First-principles data

Q: What does DFT-HSE06 give for Ca4In2Ga2PN3 (space group I4mm) (remark: doubtful: it includes the strain energy of another functional's geometry)?
A: The enthalpy of mixing ΔH_mix from the P4mm end members Ca2InGaN2 and Ca2InGaP2 is 68.23 meV atom⁻¹.

Q: What does DFT-r2SCAN give for tetragonal Ca4In2Ga2P3N (space group #107)?
A: The enthalpy of mixing ΔH_mix from the P4mm end members Ca2InGaN2 and Ca2InGaP2 is 48.66 meV atom⁻¹.